Calculated properties

Crystal & Symmetry & Case & Functional & Remark & Result \\
\hline
reaction Ru(EtCp)(dmpd)* → Ru(cyclo[C(CH2CH3)CCHCHCH])(dmpd)* + H* on Ru(10-15) precovered with 5.9 CO per nm² & - & 1.69 nm² cell, dmpd: 2,4-dimethylpentadienyl & harmonic transition-state theory on r²SCAN+rVV10//rev-vdW-DF2 & the same calculation in rev-vdW-DF2 missed its lab check on clean surfaces' barriers; the barrier may be too high, as the path starts above the reactants' lowest state; may be too fast, as any rise to the separated fragments isn't counted & log10 of the forward rate constant in s⁻¹ (200 °C) -0.8; log10 of the forward rate constant in s⁻¹ (300 °C) 1.8; log10 of the forward rate constant in s⁻¹ (400 °C) 3.6 \\
the reaction (MeCp)* → cyclo[C(CH2)CHCHCHCH]* + H* on Ir(100) & - & - & r²SCAN+rVV10//rev-vdW-DF2 & not checked against measurements & reaction energy (each species adsorbed separately) -0.57 eV \\
bare (111)-oriented platinum surface & - & O atom (in C5MoO5; bonded to C and Mo) of reacted Mo(CO)6 (split into C5MoO5 (on Pt) and CO (on Pt)), coverage 0.94 per nm² & PBEsol ΔSCF on r²SCAN+rVV10 geometries & not checked against measurements; other products may be lower & core-level O 1s binding-energy shift (relative to O bonded to C in gaseous hexacarbonylmolybdenum, after adding the adsorbate-free surface's work function) -2.99 eV \\
(0001)-oriented α-Al$_2$O$_3$ with its surface hydroxylated to 15.3 bridging OH per nm² & - & O atom (in C4FeO4; bonded to C; 3.8 Å above the adsorbate-free surface's top heavy atom; one of 2 alike) of the adsorbed product of the step Fe(CO)5 → Fe(CO)4* + CO, coverage 0.73 per nm² & r²SCAN ΔSCF on r²SCAN+rVV10 geometries & its lab check passed, but had no case like this; the product may have lower forms; less sure, as electrons probably drifted into a level that the hole pulls down & core-level O 1s binding energy (from the vacuum level of the adsorbate-free surface, calibrated to one measured line) 537.44 eV; core-level O 1s binding-energy shift (relative to the substrate's own line) 3.20 eV; final-state (screening) part of the O 1s shift (relative to the substrate's own line) 0.10 eV \\
bare (001) surface of monoclinic HfO$_2$ & - & C atom (bonded to O and Co, and to O of the surface; one of 2 alike) of intact adsorbed CoCp(CO)2, coverage 0.95 per nm² & r²SCAN ΔSCF on r²SCAN+rVV10 geometries & not checked against measurements; the surface is metastable, as it has a lower form; a bond of the surface opens; less sure, as electrons probably drifted into a level that the hole pulls down & core-level C 1s binding-energy shift (relative to C bonded to O and Co in gaseous CoCp(CO)2) -0.14 eV; final-state (screening) part of the C 1s shift (relative to C bonded to O and Co in gaseous CoCp(CO)2) -1.76 eV \\
P21/c Hf$_{0.5}$Zr$_{0.5}$O$_2$ co-doped with 3.12% Y on the cation sublattice and 1.56% F on the anion sublattice & - & stress-free, one quasi-random Zr16Hf15YO63F cell & DFT-PBEsol & not checked against measurements & mean optical permittivity 5.07 \\
WSe$_2$ & - & primary knock-on selenium atom, 2H polytype, bonded to 3 W, 150-atom cell at 0 K, at r2SCAN+rVV10's lattice, kicked along [-1 0.24 0.76 0.03], 38° from pointing at a bonded neighbour, on a line that passes 1.0 Å from the Se atom 3.1 Å ahead, one trajectory after a recoil of 27.1 eV & r²SCAN molecular dynamics & - & kinetic energy of the struck atom (at 5.48 fs) 25.70 eV; kinetic energy of the struck atom (at 8.34 fs) 23.66 eV; kinetic energy of the struck atom (at 12.93 fs) 18.98 eV; kinetic energy of the struck atom (at 18.13 fs) 14.42 eV; kinetic energy of the struck atom (at 28.34 fs) 9.89 eV; kinetic energy of the struck atom (at 42.79 fs) 8.20 eV \\
clean (110) surface of GaAs & - & C atom (bonded to H and 2 C; C-C 1.38 to 1.41 Å) of intact adsorbed Pt(MeCp)Me3, coverage 0.74 per nm² & PBEsol ΔSCF on r²SCAN+rVV10 geometries & its lab check passed, but had no case like this; partly dissociated, with a bond stretched by over 18% & core-level C 1s binding energy (from the vacuum level of the adsorbate-free surface, calibrated to one measured line) 288.87 eV \\
(101) face of alpha-cristobalite SiO$_2$ carrying 4.9 hydroxyls per square nanometre as single silanols & - & C atom (in C7H14HfN3; bonded to H, 2 C and Hf; one of 5 alike) of the adsorbed product of the step O-Hf(C5H5)(NMe2)2* + N2H4 → O-Hf(C5H5)(NMe2)(NHNH2)* + HNMe2 (earlier: HfCp(NMe2)3 binds at O-H and loses NMe2 as HNMe2), coverage 0.61 per nm² & HSE06 ΔSCF on r²SCAN+rVV10 geometries & not checked against measurements; the product may have lower forms & core-level C 1s binding-energy shift (relative to C bonded to H, 2 C and Hf in gaseous HfCp(NMe2)3) 0.59 eV \\
amorphous HfO2 on monolayer MoS2 & - & S vacancy (charge -1; spin moment 1 μB; 1.5 Å into the monolayer MoS2 from the interface; nearest its centre are Mo at 2.4 Å, Mo at 2.4 Å and Mo at 2.4 Å) in a stack & PBEsol on HSE06+D3(BJ) geometries & atoms' shifts narrowly missed their lab check; one small model of the interface & initial-state Mo 3d binding-energy shift caused by the defect (mean over 2 atoms 2.4 Å from the defect's centre, the lower in value of 2 sorts there) -0.73 eV; initial-state Mo 3d binding-energy shift caused by the defect (one atom 2.4 Å from the defect's centre, the higher in value of 2 sorts there) -0.47 eV; initial-state S 2p binding-energy shift caused by the defect (mean over 2 atoms 3.0 Å from the defect's centre) -0.36 eV; initial-state S 2p binding-energy shift caused by the defect (one atom 3.1 Å from the defect's centre, the 3rd highest in value of 3 sorts there) -0.58 eV; initial-state S 2p binding-energy shift caused by the defect (mean over 3 atoms 3.1 Å from the defect's centre, the 2nd highest in value of 3 sorts there) -0.34 eV; initial-state S 2p binding-energy shift caused by the defect (one atom 3.1 Å from the defect's centre, the highest in value of 3 sorts there) -0.30 eV \\
interphase-boundary diffusion of S along coincidence-matched Cu(111)/Al-terminated α-Al$_2$O$_3$(0001) & - & matched at 13:4 surface cells, rotated by 13.9°, Al2O3 strained by -4.2% and -4.2% & DFT (r2SCAN) & this method missed its lab check; an idealized interface; metastable, as the host can rebuild around the defect; the cell's two interfaces act on each other across the thin layer & segregation energy from its most stable site in bulk Cu (negative if bound) -1.33 eV \\
5-layer stack of H-MoTe2 in AbA CaC AbA BcB CaC stacking & - & sites lettered from the bottom, anions in capitals & optB86b-vdW & not checked against measurements; sensitive to the choice of valence shells & spacing between the facing atomic planes of layers 1 and 2 (from the bottom) 3.448 Å; spacing between the facing atomic planes of layers 2 and 3 (from the bottom) 3.449 Å; spacing between the facing atomic planes of layers 3 and 4 (from the bottom) 3.446 Å; spacing between the facing atomic planes of layers 4 and 5 (from the bottom) 3.445 Å \\
β-Si3N4(0001) with 6.0 NH2 and 6.0 NH per nm² & - & reaction N-Ti(NMe2)3* + NH3 + NH3 → N-Ti(NH2)(NMe2)2* + HNMe2 + NH3 (co-reactant's ligand exchange; following N-H* + Ti(NMe2)4 → N-Ti(NMe2)3* + HNMe2; the grafted Ti is bonded to one NH of the surface), 1.50 nm² cell & HSE06-D3(BJ)//r²SCAN+rVV10 with a CCSD(T) cluster correction & r2SCAN+rVV10 missed its lab check on barriers & activation barrier (from the adsorbed state) 1.00 eV; transition-state energy (relative to the separated reactants) 0.32 eV; reverse barrier (from the adsorbed products) 0.62 eV; overall barrier (largest rise from any state to a later one, desorption included) 1.00 eV \\
HCOOH on clean Ti(0001) & - & coverage 0.84 per nm², reacted: split into CHO2 (on Ti) and H (on Ti), 1 O-H bond opened & rev-vdW-DF2 & the same calculation in r2SCAN+rVV10 missed its lab check; the program warned about an electronic state; other products may be lower & reactive adsorption energy from the gas (negative if exothermic) -5.49 eV \\
GaN (wurtzite), Cr content 4.17% of cation sites & - & stress-free, one quasi-random Ga46Cr2N48 cell & r²SCAN+rVV10 & this method missed its lab check; the gap is narrow, which makes responses unsure & optical permittivity perpendicular to c 5.74; optical permittivity along c 5.75 \\
a free-standing (010) film of 6 cation layers cut from polar orthorhombic (Pca21) Hf0.5Zr0.5O2 & - & polar axis c, Hf and Zr in alternate planes, with 3 H2O taken up on each face per 27 Å² cell & r²SCAN on r²SCAN+rVV10 geometries & not checked against measurements; some molecules are loosely bound and turn easily; sensitive to the arrangement of H & magnitude of the difference between its faces' vacuum levels 0.06 eV \\
cubic RuSi & No. 221 & substitutional Ca impurity at the Si site & optB86b-vdW on r²SCAN geometries & not checked against measurements; may not be converged with the cell's size & solution energy (against bulk Ca and bulk Si) 1.03 eV \\
TaN & P-62m & interstitial Br, Br takes a site of N and pushes that atom out, under 1 bar of Br2, if no compound forms & RPBE on rescaled r²SCAN geometries & not checked against measurements; the small cell strains the interstitial, raising its energy & log10 of the solubility in Br atoms per host atom (100 °C) -128.1; log10 of the solubility in Br atoms per host atom (400 °C) -73.4; log10 of the solubility in Br atoms per host atom (800 °C) -48.0 \\
amorphous Ga2O3 & - & Ga atom (with a share of the trapped electrons; neighbours O at 1.91, 1.95 and 1.97 Å; nearest metal Ga at 2.50 Å; 1.67 Å from the defect) at an O vacancy holding one H (charge -1; as H on metal; the missing O was bonded to 3 Ga; nearest metals Ga at 1.7 Å, Ga at 1.9 Å, Ga at 2.1 Å, Ga at 3.1 Å and Ga at 3.3 Å) & LAK on r²SCAN geometries & such values missed their lab check; a learned potential made the glass; metals trap two of the electrons; includes a lasting rearrangement of the glass & quadrupole coupling C_Q of ⁷¹Ga -28.3 MHz; field-gradient asymmetry η 0.54 \\
gold at the Σ5 (001) twist grain boundary in body-centered cubic molybdenum & - & one solute atom per 0.99 nm² & DFT (r2SCAN) & only its sign was checked against measurements & Rice-Wang change in the work of separation per solute atom (negative if embrittling) (solute at its most stable site on either fracture surface) -1.29 eV; change in the work of separation per area (solute at its most stable site on either fracture surface) -0.21 J/m² \\
zinc- and germanium-codoped wurtzite GaN, with 12.5% and 12.5% of cation sites occupied, respectively & - & stress-free, one quasi-random Ga36Zn6Ge6N48 cell, uniform polarization reversal through the layered hexagonal structure & DFT (r2SCAN) & not checked against measurements & switching barrier 457.7 meV per formula unit; energy of the reversed state relative to the start, with the dopants left in place -0.5 meV per formula unit; spontaneous polarization (half the charge switched along c) 133.6 μC/cm² \\
anatase TiO2 (I41/amd) with Sb on 3.12% of the Ti sites (9.1×10²⁰ cm⁻³) & - & periodic array of neutral dopants, at the undoped r2SCAN lattice, no spin-orbit coupling & DFT (r2SCAN) & the same calculation in HSE06 missed its lab check & calculated change in the band gap on doping (between the host-like band edges) 0.110 eV \\
m-ZrO$_2$ & - & substitutional vanadium impurity at the Zr site, charge 0, spin 1/2, about C1 symmetry, nucleus: O with 3 Zr at 2.07 to 2.17 Å, 2.69 Å from the atom with the most spin & r²SCAN on HSE06 geometries & - & quadrupole coupling eQVzz/h of ¹⁷O 1.57 MHz; net spin on the atom (in its Voronoi cell) 0.006 electrons \\
niobium cluster (n = 3) on a bare ZrN(100) substrate & - & lowest form found, unreacted with the surface & DFT-PBEsol & the same calculation in r2SCAN+rVV10 missed its lab check; the program warned about an electronic state & binding energy per atom against free atoms (positive if bound) 5.79 eV \\
zincblende InAs & No. 216 & substitutional Bi impurity at the As site, neutral & hybrid DFT (HSE06) & - & on-site force constant of Bi (in any direction) 9.3 eV/Å² \\
gaseous Cu(OMe) & - & name: methoxocopper & binary-encounter-Bethe (BEB) theory on G0W0 levels//ωB97X-D3(BJ) & not checked against measurements & peak total electron-impact ionization cross section 9.39 Å²; electron energy at the peak of the ionization cross section 96 eV \\
hexagonal Ti$_3$SiC$_2$ & No. 194 & substitutional Rh impurity at the Si site & RPBE on r²SCAN geometries & not checked against measurements & solution energy (against bulk Rh and bulk Si) 0.29 eV \\
calcium- and tin-codoped wurtzite GaN, with 25% and 25% of cation sites occupied, respectively & - & stress-free, one quasi-random Ga24Ca12Sn12N48 cell, uniform polarization reversal through the layered hexagonal structure & DFT-PBEsol & not checked against measurements & switching barrier 213.9 meV per formula unit; energy of the reversed state relative to the start, with the dopants left in place 2.4 meV per formula unit \\
first transition state in the aqueous cleavage of the Si-Si bond of Si(SiH3)2F-SiH3 (a cluster model of silicon) by OH⁻ with N(CH3)4⁺ & - & 3 further explicit waters, etchant at 1 mol/L, its parts already together, associative path; at this point: Si-O forms and H transfer & ωB97M-V/SMD//B3LYP-D4 & a structure keeps a stray imaginary mode & Si-Si Wiberg bond order (bond to the leaving group) 0.97; intrinsic atomic orbital charge on the central Si 0.55 e; intrinsic atomic orbital charge on the leaving Si 0.38 e; Si-O Wiberg bond order (forming bond) 0.20 \\
rhombohedral GaInZnO$_4$ & No. 160 & substitutional B impurity at the In site, ordered model, charge +3, 1 unpaired electron, B relaxed off the site, no free-carrier scattering, 1e20 defects/cm³, averaged over directions & r²SCAN + T-matrix and Boltzmann transport & this method missed its lab check on dopants that give free carriers; the defect's scattering is probably a little low; leaves out scattering by the defect's spin or reorientation; the real, disordered material conducts heat much less well & lattice thermal conductivity at 200 K 21.3 W/(m K); lattice thermal conductivity at 400 K 11.5 W/(m K); lattice thermal conductivity at 600 K 7.98 W/(m K) \\
bare Si$_{0.5}$Ge$_{0.5}$(100) with buckled dimers (p(2×2)) & - & etch step (*Ge)(*Si)(*SiI)GeI → (*Ge)(*Si)GeI2 + *Si (I moving from its neighbour; once the site has reacted with 1 I2), 1.22 nm² cell & r²SCAN+rVV10 & one random arrangement of the alloy; other bonds change too; the saddle covers only a later part of the step & zero-point correction to the activation barrier -0.02 eV \\
wurtzite GaN & - & substitutional Ag impurity at the Ga site, charge -2 & PBEsol (partly with r²SCAN force constants) + T-matrix & not checked against measurements; the defect's scattering is probably a little low; a charged defect's resonance can depend on the cell's size & lowest resonant phonon-scattering frequency (sharp or broad, from the scattering phase shifts) 2.0 THz \\